First-principles data

Q: What does TPSS give for the barium calcium sulfide Ba3CaS4 (space group Cmmm)?
A: The calculated Eg is 2.23 eV.

Q: What does r2SCAN+D3(BJ)-ATM give for Hf substituting for Zr in Y3ZrO (space group R-3m) (1 in 7) (remark: doubtful: it includes the strain energy of another functional's geometry)?
A: The substitution energy is 0.19 eV.

Q: What does r2SCAN+SOC give for the Pt-Au-Ag compound PtAu4Ag (space group Cmc2_1)?
A: The density of states within about 0.4 eV of the Fermi energy is 0.357 states/eV per atom.

Q: What does HSE06+D3(BJ) give for a Ta-for-Ag substitution (TaAg) in AgNCO (space group P2_1/m) (1 in 8)?
A: The substitution energy is 2.83 eV.